Calculated properties

a regular C-C bond with added H near the interface of SiO2 on the polar faces of 4H-SiC (model 4), 1.1 Å into the 4H-SiC from interface 1, the Si face, (0001), of 4H-SiC against SiO2
functional: DFT-HSE06
remark: one site in one model; the passivant doesn't stay bonded at the defect; not checked against measurements
binding energy (positive if bound) relative to interstitial H 7.2 Å into the 4H-SiC (Fermi level at mid-gap of 4H-SiC): 1.50 eV